DFT results

Compound & Symmetry & Case & Theory & Remark & Result \\
\hline
BaSr3Al8 & #156 & - & rev-vdW-DF2 & doubtful: it includes the strain energy of another functional's geometry & ΔHf -0.28 eV per atom \\
Ba2TlTaO6 & Fm-3m & - & HSE06 & - & theoretical electronic band gap 4.05 eV \\
Sr2PbGeO4 & #25 & - & MACE-MPA-0 (machine-learned potential) & doubtful: it relaxed to a cell whose proportions differ from the given one's by over 8% & bulk elastic modulus 21 GPa \\
Al3As2Sb & #119 & ε_biax = -4.5% in the (001) plane & r2SCAN & - & total energy per atom referenced to zero strain 37.34 meV/atom; average of the two in-plane principal stresses (tension taken as positive) -5.612 GPa \\
AgCu2I4 & #82 & - & LDA & doubtful: it includes the strain energy of another functional's geometry & ΔHf -0.42 eV per atom \\
Cs2HgF5 & #123 & - & HSE06 & - & theoretical electronic band gap 0.00 eV \\
EuMn2P2 & #164 & - & HSE12s & doubtful & volume per atom 22.6 Å³/atom \\
Nb3Pd2 & #139 & +3% biaxial strain parallel to (001), zero out-of-plane strain & PBEsol & - & lowest optical-branch frequency at the BZ center (negative for an imaginary mode) 71.88 cm-1 \\
YNiZnSi2 & I-4m2 & - & r2SCAN & - & D(E) averaged from about 0.2 eV below to about 0.2 eV above EF 0.221 states/eV per atom \\
CdPb2S3 & #71 & cell parameters taken from MgPb2S3 & r2SCAN & without LO-TO splitting & highest Γ-point phonon frequency 246 cm-1 \\
LaNiCuSi & #187 & - & r2SCAN & - & bulk resistivity at room temperature 48.8 uOhm cm \\
In2B2P3As & P-4m2 & - & LDA & without LO-TO splitting & highest Γ-point phonon frequency 631 cm-1 \\